Simulation summary

Ac2HfN2S2 (I4/mmm, #139), +3% uniaxial strain along [001]
functional: HSE06
mean transverse strain: -0.324 %

Ba2AuAg3Sn4 (P-4m2)
functional: r²SCAN
volume: 26.7 Å³/atom

NbRu2Mg (Fm-3m, #225)
functional: PBEsol
bulk modulus: 208 GPa

Cs3PSeS2 (Cm), Cm order with 33% unlike pairs
functional: vdW-DF3-opt1
remark: doubtful: it includes the strain energy of another functional's geometry
energy relative to the Cm order with 67% unlike pairs: -0.099 meV/atom

Hf2CoRh (P4/mmm, #123)
functional: PBEsol
lowest optical phonon at the zone centre (negative if imaginary): 78.37 cm⁻¹

silver(II) fluoride (Cmce, #64)
functional: LDA
remark: doubtful: a missing or small moment may come from starting with too little spin, or none
density of states within about 0.2 eV of the Fermi level: 0.582 states/eV per atom

TiNb5Ga2C2 (Amm2), on the lattice of Zr5TiGa2C2
functional: HSE06
density of states within about 0.2 eV of the Fermi level: 0.338 states/eV per atom

Tl3AsS3 (R3m, #160), -0.8% biaxial strain in the (0001) plane
functional: GW (G0W0@PBE)
calculated smallest direct gap: 1.291 eV

Hf2Ir2Co2InGa (P-4m2, #115), -1% biaxial strain in the (001) plane
functional: OFR2
density of states within about 0.2 eV of the Fermi level: 0.634 states/eV per atom

ZrAgZn (P-62m, #189)
functional: HSE06
volume: 18.5 Å³/atom

Mn5Ge3 (I4/mcm, #140)
functional: PBEsol
volume: 12.4 Å³/atom

ScMn2Ga5 (I4/mmm, #139), spins alternating (110) planes
functional: PBEsol
magnetic moment: 0.00 μB/atom

HfAuSiAs (P4/nmm, #129)
functional: PBEsol
density: 11.37 g/cm³
mean distance to the nearest neighbour: 2.701 Å
lattice constant a: 3.753 Å
lattice constant c: 9.922 Å
mean distance from the Au site to its 8 nearest neighbours: 2.759 Å

AlGa3P2As2 (Cm, #8), at 1 GPa
functional: r²SCAN
volume: 21.3 Å³/atom

USbAsO6, freestanding sheet, +1% biaxial strain in its plane
functional: HISS
remark: doubtful
electron affinity: 2.74 eV

HfTa3C4 (C2/m)
functional: r²SCAN
density of states within about 0.2 eV of the Fermi level: 0.277 states/eV per atom